{"formula": "FeNiPt₂", "sg": "Pmmm", "case": "(110) slab, 4.3 Å thick film", "xc": "DFT (PBEsol)", "electron work function [eV]": 5.28}
{"formula": "Ag₂HgSr", "sg": "Cmcm", "case": "(001) slab, 11.3 Å thick film", "xc": "DFT (PBE)", "electron work function [eV]": 3.62}